DFT results

DFT (PBEsol) run on tetragonal RhMnCaP2 (space group #119), (100) facet, 5.9-Å-thick slab (remark: doubtful) finished: mean density of states in a window of roughly ±0.2 eV centred on EF = 0.679 states/eV per atom, spin polarization near the Fermi level = -23.21 %, maximum site-projected spin moment = 2.368 μ_B